Calculated properties

| Compound | Symmetry | Case | Method | Remark | Result |
|---|---|---|---|---|---|
| C₂H₅* on p-cymene-precovered Ru(0001) (0.6 cymene/nm²) | - | 1.59 nm² cell, cymene: p-cymene | rev-vdW-DF2 | this method missed its lab check on clean surfaces; the clean surface's cell may differ in width | change in E_ads with respect to the pristine surface (positive = less strongly bound) 0.08 eV |
| bare m-ZrO₂(-111) surface | - | Cl atom (bonded to 2 Zr of the surface) of reacted SOCl2 (split into ClOS (on O and Zr) and Cl (on Zr)), coverage = 0.75/nm2 | HSE06 ΔSCF on r²SCAN+rVV10 geometries | not checked against measurements; other products may be lower | Cl 2p3/2 binding energy shift relative to Cl bonded to S in gas-phase SOCl₂ -3.10 eV |
| rutile GeO2 | P42/mnm | Ir on Ge's site, charge 0, spin 1/2, about D2h symmetry, nucleus: O with 3 Ge at 1.88 to 1.91 Å, 3.93 Å from the atom with the most spin, mean of 8 alike | DD-PBE0 on HSE06 geometries | - | isotropic hyperfine interaction with the oxygen-17 nucleus -0.82 MHz; ¹⁷O dipolar hyperfine coupling T (A∥ = a_iso + 2T) -0.48 MHz; ¹⁷O quadrupole coupling constant 7.99 MHz; net spin within the atom's Voronoi cell 0.002 electrons |
| luzonite Ga3AlAs4 | P-43m | Na on Al's site, an ordered alloy | HSE06 | - | (0/-) defect level above the top of the valence band 0.30 eV; (0/-) defect level below the bottom of the conduction band 1.37 eV; (-/2-) defect level above the top of the valence band 0.75 eV; (-/2-) defect level below the bottom of the conduction band 0.93 eV |
| bare tetragonal SrTiO3(001), SrO-ended | - | ordered monolayer of the amine C6H7N (R-NH2 → RNH2*, R = phenyl) | rev-vdW-DF2 | not checked against measurements; a small difference, which magnifies errors; at one density or more, protons moved, so the layer isn't quite the equation's product | ΔE per added molecule (2.20 → 3.30 molecules/nm², ΔE < 0 favorable) -0.9 eV; ΔE per added molecule (3.30 → 4.95 molecules/nm², ΔE < 0 favorable) -0.8 eV |
| perovskite cell of 8 BaTiO₃ units with co-substitution of 1 Ti by Nb and 1 O by N | - | lowest-energy arrangement identified, zero stress, space group Cm (No. 8) | PBEsol | not checked against measurements | lowest zone-center optical phonon frequency of the 40-atom cell without LO-TO splitting 94 1/cm; frequency of the highest zone-center optical mode (40 atoms per cell, no LO/TO splitting) 874 1/cm |
| (Ca, Ti) co-doped layered hexagonal AlN with 8.33% Ca and 8.33% Ti on the cation sites, layers held flat | - | εxx = εyy = -1% referred to the wurtzite phase's (0001) plane, one SQS realization, Al₄₀Ca₄Ti₄N₄₈ | PBEsol | not checked against measurements | total energy relative to the wurtzite-structure film 396.1 meV per formula unit |
| cluster of 6 Pd atoms on a MoSe₂ monolayer | - | lowest-lying isomer found, unreacted with the support | r²SCAN+rVV10 | this method missed its lab check; this method wrongly makes the bulk metal magnetic | energy per atom relative to the bulk metal 1.61 eV |
| wurtzite AlN with Mg on 8.33% of the cation sites and Hf on 8.33% of the cation sites | - | (0001) film at +3% biaxial strain, one quasi-random Al40Mg4Hf4N48 cell, uniform polarization reversal through the layered hexagonal structure | r²SCAN+rVV10 | - | mean anion displacement relative to the cations 0.982 Å; path-averaged effective charge of an anion -3.06 e |
| monoclinic HfO2 | P21/c | Mg on Hf's site next to Sn on Hf's site, charge -1, spin 1/2, about C1 symmetry, nucleus: O with 2 Hf at 1.97 to 2.06 Å and 1 Mg at 2.01 Å, 2.77 Å from the atom with the most spin | r²SCAN on HSE06 geometries | this charge is never the stable one | ¹⁷O quadrupole coupling constant 0.98 MHz; net spin within the atom's Voronoi cell 0.032 electrons |
| amorphous Ga₂O₃ | - | O atom (bonded to 3 Ga; 3.06 Å from the defect) at an O vacancy (charge 0; the missing O was bonded to 3 Ga; nearest metals Ga at 1.6 Å, Ga at 1.8 Å, Ga at 2.1 Å, Ga at 3.1 Å and Ga at 3.3 Å) | LAK on r²SCAN geometries | such values missed their lab check; a learned potential made the glass | nuclear quadrupole coupling constant C_Q of ¹⁷O 4.50 MHz |
| near-surface diffusion of N deeper into Al/Ru-terminated RuAl(110) | - | N coverage 1.3 × 10¹⁴ cm⁻², on-surface → subsurface (to 2.15 Å depth), lowest-energy site for each | RPBE on rescaled rev-vdW-DF2 geometries | not checked against measurements | zero-point-exclusive overall barrier height 1.63 eV |